Compound; Symmetry; System; Method; Remark; Result
Ni₂Si (dinickel silicide); No. 62; Ni excess of 0.2 at.%; r2SCAN + transition-state theory with r2SCAN vibrations; "this method missed its lab check on diffusion in compounds; a lower path may exist"; "diffusion activation energy Q of Si along [010] for net transport, not tracer diffusion, at 300 °C 1.55 eV; log10 D_Si (cm²/s) at 100 °C, ∥ b, net transport, not tracer -26.7; log10 D_Si (cm²/s) at 300 °C, ∥ b, net transport, not tracer -19.4; log10 D_Si (cm²/s) at 400 °C, ∥ b, net transport, not tracer -17.4; D0,b(Si), net-transport diffusion coefficient, not tracer 2e-06 cm²/s; b-axis diffusion activation volume of Si for net transport, not tracer diffusion 0.59 atomic volumes"
OH-terminated amorphous HfO₂ (6.7 OH nm⁻²); -; "surface Hf atom (bonded to 6 O, and to N of the adsorbate; 3.1 Å below the adsorbate-free surface's top heavy atom) beside intact adsorbed benzotriazole, coverage = 0.84/nm2"; HSE06 ΔSCF on r2SCAN+rVV10 geometries; "its lab check passed, but had no case like this; one small patch, and a learned potential made the glass; its calibration, in a metal, may not carry over; less sure for a transition metal in a compound"; hafnium 4f7/2 ionisation energy referred to the adsorbate-free surface's vacuum level after calibration against a single measured line 20.84 eV
amorphous In-Zn oxide (In:Zn = 2:1); -; "In atom (neighbours O at 2.08, 2.15, 2.18, 2.22, 2.29 and 2.34 Å; nearest metal In at 3.23 Å; 3.3 Å from the defect) at an O vacancy (charge +2; the missing O was bonded to 3 In and 1 Zn; nearest metals Zn at 1.9 Å, In at 2.1 Å, In at 2.4 Å, In at 2.9 Å and In at 3.3 Å)"; HSE06 ΔSCF on r2SCAN geometries; "not checked against measurements; a learned potential made the glass; includes a lasting rearrangement of the glass; without the cell's charged background, about 0.2 eV higher per unit of positive charge"; EB(In 3d) − ⟨EB(In 3d, defect-free film)⟩ 0.43 eV
zinc-blende Si₀.₅Ge₀.₅; -; N(Si), Td-symmetric defect with charge q = +1 in the ordered alloy; r²SCAN; -; "⟨d(N–Ge)⟩ (defect N, 4 neighbors, 64-site cell, 1 k-point) 2.143 Å; total spin magnetic moment 0 Bohr magnetons"
the transition state of the gas-phase reaction MoOF4 + Si(CH3)(OSiH3)3 → MoO(CH3)F3 + SiF(OSiH3)3; -; "singlet path; second reactant: a molecular model of a methyl; surface modeled: a low-k organosilicate"; ωB97X-V; another of the model's groups binds in the highest saddle, which may lie too low; "magnitude of the imaginary vibrational frequency 185 cm⁻¹; internuclear distance R(Mo–H) of the additional bond between the two reactant fragments 2.20 Å; Mo-H MBO (additional reactant–reactant bond) 0.15; Hirshfeld charge of the first reactant fragment 0.05 e"
surface-bound SiCl₂SiCl₃ on PtSi (011) in the b < a < c axis setting, Si-terminated; -; -; rev-vdW-DF2; -; "Bader net charge Q_ads -0.15 e; Δφ on adsorption at 1.58 nm² per adsorbate 0.17 eV; top harmonic vibrational frequency of the adsorbed species 570 cm⁻¹"
rupture of the Si–N linkage of Si(NH₂)₂(OH)–N(SiH₃)₂ (a molecular model of silicon nitride) by HF and H₃O⁺ acting together in water; -; 3 extra explicit H2O, [preassociated etchant] = 1 M, associative mechanism; PBE0-D3(BJ)/SMD//B3LYP-D4; this method missed its lab check; "free energy of the pre-reaction complex with respect to the isolated reactants at 25 °C -21.7 kJ/mol; ΔG‡(TS1) vs. separated reactants (Si–F formation + H transfer, 25 °C) -8.3 kJ/mol; Gibbs free energy of the first intermediate (adduct) relative to the separated reactants at 25 °C -44.4 kJ/mol; Gibbs free energy change from the isolated reactants to the second transition state (involving 2 H transfers) at 25 °C -46.3 kJ/mol; Gibbs energy ΔG of the 2nd intermediate (addition complex) relative to the infinitely separated reactants at 25 °C -93.2 kJ/mol; ΔG(isolated reactants → TS3) at 25 °C with the Si-O bond forming in TS3 -65.4 kJ/mol"
a-In–Ga–Zn–O with cation ratio In:Ga:Zn = 1:2:1; -; "Ga atom (neighbours O at 1.86, 1.91, 1.91, 2.03 and 2.20 Å; nearest metal Zn at 2.87 Å; 2.96 Å from the defect) at interstitial H (charge 0; as H on metal; nearest metals Zn at 1.9 Å, Ga at 2.7 Å, Ga at 3.0 Å, Ga at 3.2 Å and Zn at 3.4 Å)"; r²SCAN; "a learned potential made the glass; the structure isn't a minimum in HSE06; this method's Ga and In couplings were 30 to 70% too small in two measured radicals; the isotropic part lacks core polarization; this form is never the stable one in HSE06"; "isotropic average Tr(A)/3 of the ⁶⁹Ga hyperfine tensor -24.5 MHz; principal ⁶⁹Ga hyperfine coupling constant of smallest magnitude -23.4 MHz; ⁶⁹Ga hyperfine principal value (intermediate in magnitude) -24.6 MHz; ⁶⁹Ga HFC tensor principal value of greatest magnitude -25.4 MHz"
AlAs (aluminum arsenide); -; Sn(As), growth conditions chosen to minimise the dopant's formation energy, chemical potentials of 0 eV (Sn) and -1.25 eV (As) referenced to the elements; r2SCAN with HSE06 band edges; not checked against measurements; "formation energy in the +2 charge state with the Fermi level at the valence band maximum 1.25 eV; formation energy in the +1 charge state with the Fermi level at the valence band maximum 1.28 eV; formation energy in the 0 charge state with the Fermi level at the valence band maximum 1.64 eV; formation energy in the -1 charge state with the Fermi level at the valence band maximum 2.54 eV; energy of defect formation with the Fermi level at the gap centre 1.50 eV"
gaseous ReO3Me⁻; -; doublet, anion of: methyltrioxorhenium; ωB97X-D3(BJ); -; "max. Hirshfeld spin on any one O atom 0.31; Hirshfeld spin population of the methyl group 0.04"
the transition state of the gas-phase ligand exchange TiF4 + SiH3N(CH3)2 → Ti(N(CH3)2)F3 + SiH3F; -; singlet path; ωB97X-D3(BJ); -; "d(Si–F) of the forming bond 1.77 Å; MBO(Si···F) for the bond being formed 0.65"
AlN (aluminum nitride); No. 186; ordered alloy with Y substituting for 1 of 2 Al atoms, wurtzite-derived AlYN₂ cell in P3m1, no net charge, (0001) planes fully occupied by yttrium, shear loading along [1̄21̄0] on (101̄0), relaxed so that only the applied shear stress remains; GGA-PBEsol; -; "shear stress based on instantaneous area at a shear strain γ of 1.4% 0.73 GPa; shear stress based on instantaneous area at a shear strain γ of 3.5% 1.78 GPa; shear stress based on instantaneous area at a shear strain γ of 7% 3.32 GPa; shear stress based on instantaneous area at a shear strain γ of 10.5% 4.45 GPa; shear stress based on instantaneous area at a shear strain γ of 14% 5.09 GPa; shear stress based on instantaneous area at a shear strain γ of 15.8% 5.18 GPa"
the gas-phase ligand exchange IrF6 + Si2H6 → IrHF5 + SiH3SiH2F; -; -; ωB97X-D3(BJ); -; "Ir–H internuclear separation for the new bond in the first-listed product 1.59 Å; Mayer bond order (MBO) of the newly formed Ir–H bond in the first product 0.88; Hirshfeld partial charge on the Ir atom of the first product 0.77 e; length of the newly formed Si–F bond in the second product 1.61 Å; Mayer bond order of the new Si-F bond in the second product 1.06; q_Hirshfeld(Si) at the reaction site in the second product 0.33 e"
an O vacancy in amorphous In-Ga oxide (In:Ga = 1:2); -; 180-atom sample no. 4; DD-PBE0; "a learned potential made the glass; not checked against measurements; corrected for the glass's own relaxation"; trap depth below EC of the (+2/0) level, with the energetically preferred site taken for each charge 0.27 eV
bond cleavage in isolated RuCl₂(CO)₂⁻ giving RuCl₂(CO)⁻ + CO; -; -; ωB97M-V//ωB97X-D3(BJ); not checked against measurements; D(0 K) 1.49 eV
diamond cubic Si; Fd-3m; Sn on Si's site next to interstitial C, charge 0, atom: C with 3 Si at 1.74 to 1.79 Å, part of the defect; HSE06 ΔSCF on r2SCAN geometries; "such values missed their lab check; one k-point can split like atoms by about 0.3 eV"; ΔEB(C 1s) relative to C_Si (q = 0) -2.65 eV
underdense amorphous InGaZnO₄ of density 5.24 g/cm³; -; "O atom (bonded to 2 Ga and 1 Zn; 3.93 Å from the defect) at interstitial H (charge -1; as H on metal; nearest metals In at 1.8 Å, In at 2.8 Å, Ga at 3.0 Å, Zn at 3.2 Å and In at 3.3 Å)"; LAK on r2SCAN geometries; "such values missed their lab check; a learned potential made the glass; usually not the lowest form at this charge; includes a lasting rearrangement of the glass"; ¹⁷O quadrupolar coupling constant C_Q 4.90 MHz
otherwise clean GaN(10-10); -; "reaction CH3* → CH2* + H* (decomposition of an adsorbed fragment; the group's H moves to a surface N atom that is three or more bonds from its site, and its C atom bonds to a surface Ga atom that is two bonds from its site) at two bonded surface atoms (Ga-CH3 and N-H), 1.32 nm² cell"; r2SCAN+rVV10; -; "Bader partial charge of the reacting gallium atom at the transition state 1.63 e; Bader partial charge of the reacting nitrogen atom at the transition state -1.60 e; Bader partial charge of the reacting carbon atom at the transition state -0.78 e; Bader partial charge of the reacting hydrogen atom at the transition state 0.33 e"
Si(001)-(2×1):H with one Sn atom in the nearest like top-layer position not directly bonded to the reaction site, which is itself not part of the H coverage; -; reaction Si2H6(g) → SiH3* + SiH3* (dissociative adsorption) at the two atoms of one dimer (bare Si and bare Si), surface supercell of 2.36 nm²; transition-state theory on rev-vdW-DF2//r2SCAN+rVV10; r2SCAN+rVV10 missed its lab check on barriers; "log rate (base 10, s⁻¹ per free site) with the gas at 1 Torr as the initial state, at 400 °C 1.1; log rate (base 10, s⁻¹ per free site) with the gas at 1 Torr as the initial state, at 600 °C 1.4; log rate (base 10, s⁻¹ per free site) with the gas at 1 Torr as the initial state, at 800 °C 1.6; log rate (base 10, s⁻¹ per free site) with the gas at 1 Torr as the initial state, at 1000 °C 1.8; log10[k(400 °C)/s⁻¹], starting from the adsorbed state 9.2; log10[k(600 °C)/s⁻¹], starting from the adsorbed state 10.0"
Mg at the Cu(111)‖3C-SiC(111) coincidence interface, SiC being Si-terminated; -; areal solute density 1/0.72 nm⁻², commensurate 13:9 surface cells, θ = 13.9°, ε(SiC) = -1.4%, -1.4%; r²SCAN; "this method missed its lab check; an idealized interface, with no sites tried inside the SiC; the conductor would break within itself first"; "Rice-Wang change in cleavage work per impurity atom (negative when embrittling), impurity left on the Cu side of the cleaved interface -0.33 eV; Δ(2γ_int), solute on the Cu fracture surface -0.07 J/m2"
freestanding (100)-oriented antipolar Pbca ZrO₂ thin film with a thickness of 6 cation layers; -; indexed with a = 10.1 Å, b = 5.3 Å, c = 5.1 Å, no adsorbates; r2SCAN on r2SCAN+rVV10 geometries; not checked against measurements; "surface energy σ (mean of both faces) 1.9 J/m2; energy difference E − Em (m: bulk monoclinic P21/c phase) 562.6 meV per cation; bulk energy difference ΔE, parent phase minus monoclinic (P21/c) phase 39.8 meV per cation; absolute value of the vacuum-level discontinuity across the film 0.00 eV"
GaAs (gallium(III) arsenide); -; Cr(Ga), q = -1, 4 unpaired spins, without phonon-carrier scattering; r2SCAN + T-matrix and Boltzmann transport; "this method missed its lab check on dopants that give free carriers; the defect's scattering is probably a little low; leaves out scattering by the defect's spin or reorientation; rough, as its electronic state depends on the k-points; sensitive to a small gap between the defect's levels"; "threshold defect concentration (10% decrease in lattice thermal conductivity κ_lat, 300 K) 1.4e+18 cm^-3; threshold defect concentration (50% decrease in lattice thermal conductivity κ_lat, 300 K) 4.3e+19 cm^-3"
TiN; Fm-3m; Cu migration by the vacancy mechanism, on Ti's site, paired with a vacancy of Ti; RPBE on r2SCAN geometries; the same calculation in r2SCAN missed its lab check; activation energy for diffusion with a frozen-in vacancy concentration 2.65 eV
an antiparallel bilayer of SnS2 in AbC AcB stacking; -; sites lettered from the bottom, anions in capitals, doped by two symmetric gates, carriers at 300 K, atoms held fixed; rev-vdW-DF2; not checked against measurements; "fraction of carriers in layer 1 from the bottom at a hole density of 3×10¹³ cm⁻² 0.52; fraction of carriers in layer 2 from the bottom at a hole density of 3×10¹³ cm⁻² 0.48; fraction of carriers in layer 1 from the bottom at a hole density of 1×10¹³ cm⁻² 0.55; fraction of carriers in layer 2 from the bottom at a hole density of 1×10¹³ cm⁻² 0.45; fraction of carriers in layer 1 from the bottom at a hole density of 0.3×10¹³ cm⁻² 0.57; fraction of carriers in layer 2 from the bottom at a hole density of 0.3×10¹³ cm⁻² 0.43"
polar o-ZrO₂ co-doped on the cation sublattice with La (3.12%) and Ta (3.12%); -; σ = 0, Zr₃₀LaTaO₆₄ SQS (one configuration), homogeneous P reversal through P4_2/nmc; r²SCAN; not checked against measurements; "ferroelectric switching energy barrier 37.5 meV per formula unit; end-point energy difference of the switching path (final minus initial) at fixed dopant arrangement -4.0 meV per formula unit; ½ΔP on switching, c-axis component 50.3 μC/cm²"
Ru(0001) with one hcp-bound O atom per four top-layer Ru atoms (2×2 periodicity); -; "surface Ru atom (bonded to H and 9 Ru; 1.2 Å below the adsorbate-free surface's top heavy atom; one of 2 alike) beside intact adsorbed trisilylamine, coverage = 0.99/nm2"; r2SCAN+rVV10; at best metastable, as a reacted form is lower; "ruthenium–hydrogen bond length 1.81 Å; shortest Ru–Ru bond length 2.59 Å; length of the longest ruthenium–ruthenium bond 2.73 Å"
reaction Al(CH₃)₃Cl* + Rh(PF₃)₂* → Rh(CH₃)(PF₃)₂* + Al(CH₃)₂Cl* on the Al/Rh-terminated RhAl(110) surface; -; -; rev-vdW-DF2; "this method missed its lab check; a pose with a barely broken bond is lower; only an estimate, as no saddle converged; further bonds break past the saddle"; energy barrier measured from the isolated adsorbed reactants 1.34 eV
ethylenediamine-assisted hydrolysis of the Si–Si bond in the silicon cluster model Si(OH)₃-SiH₃ in aqueous solution; -; associative pathway, 3 additional explicit waters, etchant concentration 1 mol/L; ωB97M-V/C-PCM//B3LYP-D4; this method missed its lab check; "free energy of the pre-reaction complex with respect to the isolated reactants at 25 °C -0.6 kJ/mol; Gibbs energy change at 25 °C on going from the separated reactants to transition state 1 (Si-O formation accompanied by 2 H transfers) 44.0 kJ/mol; Gibbs free energy of the first intermediate (adduct) relative to the separated reactants at 25 °C 32.4 kJ/mol; ΔG(TS2, Si–Si cleavage) vs. separated reactants at 25 °C 35.5 kJ/mol; Gibbs free energy of the second intermediate (bond cleaved, new group on the central atom) relative to the separated reactants at 25 °C -3.4 kJ/mol; Gibbs free energy of intermediate 3 (bond cleaved, new group on the central atom) relative to the separated reactants at 25 °C 2.1 kJ/mol"
gas-phase reaction Ti(NH2)2(NMe2)2 → Ti(NH2)2(NMe2) + NMe2; -; -; a collision-limit estimate on ωB97M-V//PBE0-D3(BJ); "not checked against measurements; unsure, as CCSD(T) disagrees"; "upper-bound log10 k(p→∞) at 200 °C, with k in s⁻¹ -13.4; upper-bound log10 k(p→∞) at 300 °C, with k in s⁻¹ -7.7; upper-bound log10 k(p→∞) at 400 °C, with k in s⁻¹ -3.6"
RP Sr₅Ti₄O₁₃; -; (001) film at -3% biaxial strain, space group Ccce, the ideal Ruddlesden-Popper cell's axes a ≤ b; GGA-PBEsol; the same calculation in PBEsol on the r2SCAN+rVV10 structure missed its lab check; "optical dielectric constant ε_opt (E ∥ a) 5.94; b-axis optical permittivity 5.94; c-axis electronic dielectric constant 5.58"
the third intermediate in the aqueous cleavage of the Si-O bond of SiF3-OSi(OH)3 (a cluster model of SiO2) by water (helped by H2SO4); -; "3 further explicit waters, etchant at 1 mol/L, its parts already together, associative path; at this point: adduct"; B3LYP-D4/C-PCM; -; Si–O distance to the leaving group 1.879 Å
Si₂N₂O (disilicon dinitride oxide); No. 36; Fe(Si), charge +1, spin 3/2, about C1 symmetry, nucleus: Si with 1 O at 1.61 Å and 3 N at 1.71 to 1.76 Å, 2.99 Å from the atom with the most spin; HSE; the ground state is unsure; "N↑ − N↓ in the atom's Voronoi cell 0.009 electrons; Ns↑ − Ns↓ in the atom's PAW sphere 0.002 electrons; net p-electron spin within the atom's projector augmented-wave sphere 0.004 electrons; integrated d spin density inside the atomic PAW sphere 0.002 electrons"